Calculated properties

- KCo4O8 in P21/c: r²SCAN calculated energy gap 0.00 eV
- Sr2TiVO6 in I4/mmm: r2SCAN+U calculated energy gap 0.55 eV